Computed values

GGA-PBEsol predicts that bromine replacing boron (BrB) in hexagonal BPt2 [P6_3/mmc, hexagonal] (on 1 of 8 sublattice sites) has a density of states within about 0.4 eV of the Fermi level of 0.452 states/eV per atom.
r2SCAN0 gives lanthanum replacing zirconium (LaZr) in orthorhombic FNbO4Zr [P222_1, orthorhombic] (on 1 of 4 sublattice sites) (remark: doubtful) a net spin moment of the cell of 0.500 μB and a largest spin moment on one atom of 0.088 μB.
r2SCAN+SOC gives neutral antisite ruthenium on the rhodium sublattice (RuRh) in tetragonal RhRu2Ta [P4/mmm, tetragonal] (32-atom simulation cell, with respect to the elemental phases) a formation energy of 0.6 eV.
HSE06 hybrid DFT gives a neutral N vacancy in Ti3InN [Cmmm] (30-atom cell) a density of states within about 0.4 eV of the Fermi level of 0.536 states/eV per atom.
DFT-LDA predicts that zinc replacing copper (ZnCu) in cubic AlCoCuTi [F-43m, cubic] (on 1 of 8 sublattice sites) has a density of states within about 0.4 eV of the Fermi level of 0.739 states/eV per atom.
HSE06 hybrid DFT gives a neutral missing lanthanum atom (VLa) in orthorhombic AuLaS2 [Pbcm, orthorhombic] (32-atom simulation cell, with respect to the elemental phases) (remark: doubtful: it includes the strain energy of another functional's geometry) a formation energy of 9.1 eV.
PBEsol+U gives the monoclinic F8NiY2(0 0 1) surface [C2/m, monoclinic] (8.6 Å thick layer) an ionization energy of 6.9 eV.
optB88-vdW predicts that iodine replacing tellurium (ITe) in monoclinic CuSc4Te [P2_1/m, monoclinic] (on 1 of 4 sublattice sites) has a density of states within about 0.4 eV of the Fermi level of 1.144 states/eV per atom.
r2SCAN meta-GGA gives ruthenium replacing copper (RuCu) (site 1 of 2) in triclinic Cu3Nb2O8 [P-1, triclinic] (on 1 of 6 sublattice sites) (remark: not the ground state) a net spin moment of the cell of 5 μB and a largest spin moment on one atom of 1.100 μB.
HSE03 gives the cubic SnTa(0 0 1) surface [P2_13, cubic] (5.4 Å thick layer) a calculated band gap of 0.0 eV.
LAK gives a neutral Hf vacancy in CrTiHfN3 [P3m1] (24-atom cell) (remark: not the ground state; doubtful) a net spin moment of the cell of 7.307 μB.
r2SCAN meta-GGA predicts that As substituting for Ti (site 2 of 2) in D024 TiPd3 [P63/mmc] (8.33% As) (remark: doubtful: the average over energy may be far from the value at the Fermi level itself, and can even change the other way) has a density of states within about 0.4 eV of the Fermi level of 0.387 states/eV per atom.
MACE-MPA-0+D3(BJ) (machine-learned potential) gives In3Ga3P2Sb4 [C222] a bulk modulus of 57 GPa.
r2SCAN meta-GGA gives tellurium replacing bromine (TeBr) in trigonal Br6MgRbSb [P312, trigonal] (16.7% Te doping) (remark: doubtful: the k-mesh, or the interpolation on it, may be too coarse) a net spin moment of the cell of 0.500 μB and a largest spin moment on one atom of 0.244 μB.
DFT-LDA gives the (10-10) surface of Sc3Pt2Ga3 [P-62m] (18.3 Å film) (remark: doubtful: it includes the strain energy of another functional's geometry) a surface energy of 1.8 J/m2.
vdW-DF-C09 predicts that tetragonal AgCu2 [I4/mmm, tetragonal] has a density of states within about 0.2 eV of the Fermi level of 0.274 states/eV per atom and a mean Fermi velocity of 10.79 10⁵ m/s.